Simulation summary

ordered ZnSn0.5Ge0.5N2 [Pc, #7] | PET-MAD-S 1.6 (machine-learned potential) | formation energy from the elements -0.3 eV atom⁻¹
Sr-Sc-In compound SrSc2In3 [P4/mmm, #123] | PET-MAD-S 1.6 (machine-learned potential) (remark: without LO-TO splitting) | ω_max(Γ) 187 cm⁻¹
3R-niobium diselenide | r2SCAN+D3(BJ) | near-Fermi-level density of states (DOS, window half-width ≈ 0.4 eV) 0.712 states/eV per atom | maximum zone-centre vibrational frequency of the computational cell 284.6 cm⁻¹
Pt-Ni compound Pt7Ni2 [P-31m, #162], +1.6% biaxial strain parallel to (11-20) | HSE06 | theoretical band gap Eg 0.0 eV
SiGe4C [P3m1, #156], [1-100] axis strained uniaxially by +2.25% | PBEsol | lowest optical-branch frequency at the BZ center (negative for an imaginary mode) 62.47 cm⁻¹
Ru2Ni [I4/mmm] | r2SCAN+rVV10 | cell volume per atom 13 Å³/atom
GeBi4Te7 [P-3m1, #164], -2% biaxial strain parallel to (0001) | HSE06 | theoretical direct band gap 1.103 eV; vs observed: unstrained GeBi4Te7 (P-3m1): band gap = 0.22 eV (0 K)
MoInO4F [C2/m, #12], [001] axis strained uniaxially by +3% | r2SCAN (remark: without LO-TO splitting) | ω_max(Γ) 993 cm⁻¹